Calculated properties

HSE gives the point defect Sn_Hf in monoclinic hafnium(IV) oxide (charge +1, spin 1/2, about C1 symmetry) a net spin magnetization summed over all Hf sites of -0.03 electrons, a net spin magnetization summed over all O sites of 1.04 electrons and a net spin magnetization summed over all Sn sites of -0.01 electrons.